Crystal & Space group & Method & Modulus of elasticity in shear [GPa] & Young's modulus E [GPa] & Poisson's coefficient ν & ρ [g/cm³] & Bulk modulus −V(∂P/∂V) [GPa] & Universal anisotropy index A^U \\
\hline
Zr2MoRh & Fm-3m & r2SCAN & 71.8 & 188 & 0.31 & 8.86 & 168 & 0.69 \\